First-principles data

WN in P6$_3$/mmc (+3% biaxial strain parallel to (0001)) was studied in PET-OMat-S (machine-learned potential), where its energy difference ΔE with respect to the unstrained lattice equals 41.51 meV atom⁻¹ and its mean in-plane stress (negative in compression) equals 20.11 GPa. Within PET-OMat-S (machine-learned potential), In2ScGaO6 in R3 (-0.8% uniaxial strain along [11-20]) is found to have an energy difference ΔE with respect to the unstrained lattice of 0.478 meV atom⁻¹ and a σ$_{uniaxial}$ (tensile > 0) of -1.570 GPa. InGaO$_3$ in R3c (shear strain of +3.6% between the [1$\bar{1}$00] and [11$\bar{2}$0] directions) was studied in PET-OMAD-S (machine-learned potential), where its energy difference ΔE with respect to the unstrained lattice equals 3.623 meV atom⁻¹ and its shear stress τ equals 2.889 GPa. Within r2SCAN, TiV$_4$Si$_3$ in I4/mcm (+1.2% biaxial strain parallel to (001)) is found to have an energy difference ΔE with respect to the unstrained lattice of 4.683 meV atom⁻¹ and a mean in-plane stress (negative in compression) of 4.973 GPa. CdSb-type ZnSb (-1% axial strain in the [100] direction) was studied in r2SCAN, where its energy difference ΔE with respect to the unstrained lattice equals 0.631 meV atom⁻¹ and its σ$_{uniaxial}$ (tensile > 0) equals -0.838 GPa. Na2CrFeF6 in C2/m (-3% biaxial strain in the (001) plane, other dimensions held) was studied in CHGNet 0.3.0 (machine-learned potential), where its energy difference ΔE with respect to the unstrained lattice equals 7.293 meV atom⁻¹ and its mean in-plane stress (negative in compression) equals -3.436 GPa. ScIn2N3 in Cmc21 (+1% uniaxial strain along [001], other dimensions held) was studied in r2SCAN, where its energy difference ΔE with respect to the unstrained lattice equals 0.759 meV atom⁻¹ and its σ$_{uniaxial}$ (tensile > 0) equals 1.907 GPa. Pb$_3$Ti$_2$SnO$_9$ in P4mm (+2% biaxial (100) strain at constant perpendicular cell length) was studied in PBEsol, where its energy difference ΔE with respect to the unstrained lattice equals 6.971 meV atom⁻¹ and its mean in-plane stress (negative in compression) equals 4.472 GPa. Within PBE, PdAu$_3$ in C2/m (+0.8% biaxial strain parallel to (100)) (remark: doubtful) is found to have an energy difference ΔE with respect to the unstrained lattice of 0.931 meV atom⁻¹. Within PBE, tetragonal BaTiO$_3$ (-2.4% biaxial strain parallel to (110)) is found to have an energy difference ΔE with respect to the unstrained lattice of 12.03 meV atom⁻¹ and a mean in-plane stress (negative in compression) of -6.317 GPa. Pb$_3$Hg$_2$Te$_5$ in C2/m (+1.2% biaxial strain parallel to (100)) was studied in MACE-MPA-0 (machine-learned potential), where its energy difference ΔE with respect to the unstrained lattice equals 1.568 meV atom⁻¹ and its mean in-plane stress (negative in compression) equals 0.622 GPa. In2GaAlSb4 in Pmm2 (+2% uniaxial strain along [010]) was studied in LDA, where its energy difference ΔE with respect to the unstrained lattice equals 2.526 meV atom⁻¹ and its σ$_{uniaxial}$ (tensile > 0) equals 1.304 GPa. Within PET-MAD-S 1.6 (machine-learned potential), ordered In$_{0.125}$Al$_{0.875}$N in P4/mmm (+2% biaxial strain parallel to (001)) is found to have an energy difference ΔE with respect to the unstrained lattice of 8.844 meV atom⁻¹ and a mean in-plane stress (negative in compression) of 7.689 GPa. ZrPtSi in Pnma (-3% biaxial strain parallel to (001)) was studied in MACE-MPA-0 (machine-learned potential), where its energy difference ΔE with respect to the unstrained lattice equals 33.82 meV atom⁻¹ and its mean in-plane stress (negative in compression) equals -11.36 GPa. CoCu$_3$ in Pmmm (+3% biaxial (001) strain at constant perpendicular cell length) was studied in PBEsol (remark: doubtful), where its energy difference ΔE with respect to the unstrained lattice equals 23.59 meV atom⁻¹. hexagonal Rb$_3$Sb (-2.4% biaxial strain parallel to (0001)) was studied in PBEsol, where its energy difference ΔE with respect to the unstrained lattice equals 5.590 meV atom⁻¹ and its mean in-plane stress (negative in compression) equals -0.803 GPa. Ti$_3$Nb$_2$N$_5$ in R$\bar{3}$m (-2.4% biaxial strain parallel to (10$\bar{1}$0)) was studied in PET-MAD-S 1.6 (machine-learned potential), where its energy difference ΔE with respect to the unstrained lattice equals 14.54 meV atom⁻¹ and its mean in-plane stress (negative in compression) equals -9.921 GPa. Ba$_2$CuTlO$_5$ (Tl-1201) (+1% biaxial strain parallel to (001)) was studied in MACE-MPA-0 (machine-learned potential), where its energy difference ΔE with respect to the unstrained lattice equals 1.488 meV atom⁻¹ and its mean in-plane stress (negative in compression) equals 1.458 GPa. Fe$_7$Co$_5$Ni$_2$ in P2/m (-1% axial strain in the [001] direction) was studied in EAM (force field), where its energy difference ΔE with respect to the unstrained lattice equals 0.254 meV atom⁻¹ and its σ$_{uniaxial}$ (tensile > 0) equals -0.728 GPa. ordered In$_{0.5}$Ga$_{0.5}$P in P3m1 (+2.4% biaxial strain parallel to (0001)) was studied in PET-MAD-S 1.6 (machine-learned potential), where its energy difference ΔE with respect to the unstrained lattice equals 12.54 meV atom⁻¹ and its mean in-plane stress (negative in compression) equals 3.510 GPa. Within PET-OMat-S (machine-learned potential), calcite-type CdCO$_3$ (-3.6% biaxial strain parallel to (10$\bar{1}$0)) is found to have an energy difference ΔE with respect to the unstrained lattice of 12.33 meV atom⁻¹ and a mean in-plane stress (negative in compression) of -4.596 GPa. ZrHf$_2$C$_2$Si in P3m1 (-2.4% biaxial strain parallel to (0001)) was studied in PET-OMat-S (machine-learned potential), where its energy difference ΔE with respect to the unstrained lattice equals 19.77 meV atom⁻¹ and its mean in-plane stress (negative in compression) equals -9.031 GPa. Within PBE+D3, cubic perovskite RbZnF$_3$ in Pm$\bar{3}$m (-1% biaxial strain parallel to (110)) is found to have an energy difference ΔE with respect to the unstrained lattice of 1.152 meV atom⁻¹ and a mean in-plane stress (negative in compression) of -1.265 GPa. ZrSnSe4 in C2/m (+1% uniaxial strain along [001]) was studied in r2SCAN+D3(BJ), where its energy difference ΔE with respect to the unstrained lattice equals 0.625 meV atom⁻¹ and its σ$_{uniaxial}$ (tensile > 0) equals 0.785 GPa.